1. Cu5In (P-62m): r²SCAN elongation of the equilibrium shape 1.03, flatness of the equilibrium shape 1, share of the equilibrium shape on its main form of face 33 %, mean surface energy of the equilibrium shape 1.31 J/m², formation energy of a 5 nm particle 0.147 eV per atom, sphericity of the equilibrium shape 0.96